Calculated properties

At the rev-vdW-DF2 level, the reaction H2* + F* → HF* + H* on W(110) shows a length of the breaking H-H bond at the TS of 1.17 Å, a H-F bond length in the transition state (forming bond) of 1.08 Å, a magnitude of the TS imaginary frequency with the slab atoms held fixed of 336 cm^-1, a Q_ads^TS (Bader, net) of -0.58 e and an E_ZPE(TS) − E_ZPE(IS) of -0.01 eV.
According to ωB97X-D3(BJ), the gas-phase oxidative addition Ru(C2H5)Cp(CO) + SiH4 → RuH(C2H5)(SiH3)Cp(CO) has a Hirshfeld stockholder charge of the first reactant's ruthenium atom of 0.29 e, an internuclear distance of the reacting Si–H bond in the second reactant of 1.48 Å, a Si–H Mayer bond order in the second reactant (reacting bond) of 0.96 and a Hirshfeld charge on Si in the second reactant of 0.29 e.
At the r2SCAN+rVV10 level, Hf(NO3)4 adsorbed on amorphous WO3, OH coverage 4.1 nm⁻² (native WOx model) (1.46 nm² of surface per supercell) (remark: not checked against measurements; one patch of a glass that a learned potential made) shows an adsorption energy for molecular (undissociated) adsorption, negative if favourable of -1.47 eV.
According to PBE0-D3(BJ)/SMD//B3LYP-D4, Ge–O scission by HF2⁻(aq) in the GeF3-OSiH3 cluster representing the oxide of SiGe (3 extra explicit H2O, [etchant] = 1 M, associative pathway) (remark: this method missed its lab check; in ωB97M-V/SMD it lies below a neighboring minimum, so is no barrier from that side) has a ΔG(TS3, H transfer) vs. separated reactants at 25 °C of -77.9 kJ mol⁻¹.
At the r2SCAN+rVV10 level, the reaction Si-CH3 + H2 → Si-H + CH4 of one molecule with one Si-CH3 bond in amorphous hydrogenated silicon carbonitride (a-SiCN:H) containing 39 at.% hydrogen (Si36N22C28H54 model) (at one 1.85 Å bond picked for a low product, with the attacked Si bonded to 2 N and 2 C, and the leaving C to 3 H and 1 Si at angles of 108°, 110° and 114° to the bond, in the product) (remark: the glass is a bond-switching model) shows a net Bader charge of the silicon atom under attack of 2.92 e and a QTAIM charge of the molecule's attacking H atom of -0.68 e.
At the DFT (r2SCAN) level, Ga-doped SiGe (F-43m, 2.2×10²⁰ cm⁻³, 0.926% of Ge sites substituted) (ordered alloy host at its undoped r2SCAN lattice constants, with a periodic neutral impurity array) (remark: not checked against measurements) shows an average linear lattice strain if the cell were allowed to relax of 0.003 %, a linear lattice dilation per unit dopant density of 0.16 Å3 and a theoretical energy gap change attributable purely to doping-induced lattice strain of 0.000 eV.
According to HISS, N2 as a molecular interstitial in an amorphous oxide with cation composition In:Zn = 1:1 (at a site beside a void where it rests at charge 0 as an N2 molecule, with N bonded to Zn at 2.37 Å, and N bonded to Zn at 2.17 Å, Zn at 2.36 Å, Fermi level at the conduction band minimum, against N2 gas) (remark: a learned potential made the glass; not checked against measurements; without dispersion; one site in one model) has a ΔEf (charge 0) of 2.63 eV.
At the HSE06 on r2SCAN geometries level, an O atom (bonded to 2 In, 1 Ga and 1 Zn; 3.11 Å from the defect) at an O vacancy (charge +2; the missing O was bonded to 2 In and 2 Zn; nearest metals In at 2.0 Å, Zn at 2.5 Å, In at 2.6 Å, Zn at 3.1 Å and Zn at 3.3 Å) in amorphous InGaZnO4 of low density (5.53 g/cm³) (remark: such values missed their lab check; a learned potential made the glass; includes a lasting rearrangement of the glass) shows a ¹⁷O quadrupole coupling constant (C_Q) of -3.35 MHz.
At the transition-state theory on r2SCAN+rVV10 level, tetrakis(dimethylamido)hafnium adsorbed on a full inhibitor layer of 1,3-dimethylimidazol-2-ylidene (bound by IMe + H* → C5H9N2*; 0.7 per nm²) on amorphous SiO2 with 4.1×10¹⁴ OH/cm² (1.45 nm² supercell, gas pressure 10 Pa) (remark: not checked against measurements; one patch of a glass that a learned potential made; the slab has a lower form; with estimated vibrations) shows a log10(equilibrium coverage) of the molecularly adsorbed species at 250 °C, as a fraction of sites and with reactions neglected of -5.7.
At the PBEsol ΔSCF on r2SCAN+rVV10 geometries level, a Co atom (in C10H8Co; bonded to 10 C, and to Ru of the surface) of reacted CoCp2 (split into C10H8Co (on Ru) and 2 × H (on Ru)) on pristine RuAl(110) (at a coverage of 1.00/nm²) (remark: its lab check passed, but had no case like this; its calibration, in a metal, may not carry over; other products may be lower; less sure for a transition metal in a compound) shows a Co 2p3/2 core-level binding energy (CLBE, Fermi-level reference, aligned to one measured peak) of 779.29 eV.
According to r2SCAN+rVV10, wurtzite GaN doped with 16.7% Gd on the cation sites (fully relaxed, single Ga40Gd8N48 SQS, single domain) (remark: not checked against measurements) has an elastic constant C11 of 283 GPa, an elastic constant C12 of 132 GPa, an elastic constant C13 of 113 GPa, an elastic constant C33 of 289 GPa and an elastic constant C44 of 74 GPa.
According to DFT (PBEsol), wurtzite Al0.75Sc0.25N doped with 8.33% Y on the cation sites ((0001) film, equibiaxial strain -3%, one SQS realization, cell contents Al32Sc12Y4N48) (remark: the same calculation in r2SCAN+rVV10 missed its lab check) has an electromechanical coupling coefficient k_t² of 9.0 %.
According to HSE06 on r2SCAN geometries, an In atom (bonded to 5 O; 3.46 Å from the defect) at interstitial H (charge +1; as a hydroxyl; nearest metals Zn at 2.7 Å, In at 2.7 Å, In at 2.9 Å, Zn at 3.0 Å and In at 3.2 Å) in amorphous In-Zn oxide (In:Zn = 2:1) (remark: such values missed their lab check, which had only other elements; a learned potential made the glass) has a C_Q(¹¹⁵In) of 232 MHz.
According to transition-state theory on r2SCAN+rVV10, the reaction [C4H9S]* + RuCp2 → C5H5* + [C4H9S]Ru(C5H5) (RuCp2 = bis(cyclopentadienyl)ruthenium) at a full inhibitor layer of butanethiol (bound by BuSH → C4H9S* + ½ H2; 6.1 per nm²) on clean Cu(111) surface (1.48 nm² supercell, gas pressure 10 Pa) (remark: not checked against measurements; a surface atom is drawn up, over an unknown barrier; an inhibitor lifts off the surface, over an unknown barrier; from a constrained structure, not a true saddle; its electronic state is in doubt; with estimated vibrations) has a log10 of the frequency factor for reaction of the adsorbed molecule in s⁻¹ at 250 °C of 12.7 and a log10 of the rate constant from the adsorbed state in s⁻¹ at 250 °C of -39.1.
At the LAK on r2SCAN geometries level, an O atom (bonded to 1 In, 2 Ga and 1 Zn; to 2 In and 2 Zn without the defect; 2.40 Å from the defect) at interstitial H (charge -1; as H on metal; nearest metals Zn at 1.8 Å, In at 1.9 Å, Zn at 2.5 Å, In at 2.7 Å and Ga at 3.3 Å) in amorphous In-Ga-Zn oxide (In:Ga:Zn = 3:1:2) (remark: such values missed their lab check; a learned potential made the glass; usually not the lowest form at this charge; includes a lasting rearrangement of the glass; the sign means little, as η is near 1) shows a ¹⁷O quadrupole coupling constant (C_Q) of -1.59 MHz.
According to r2SCAN+rVV10, a C atom (in C5H4N; bonded to H, N and C) of reacted pyridine (split into C5H4N (on Ir and O) and H (on Ir)) on Ir(111) surface with a 1/4 ML (2×2) oxygen overlayer in fcc hollow sites (at a coverage of 0.98/nm²) (remark: other products may be lower) has a bonded C–H distance of 1.08 Å, a bonded C–N distance of 1.36 Å, a C–C bond length of 1.37 Å and a height above the topmost non-hydrogen atom of the adsorbate-free surface of 1.7 Å.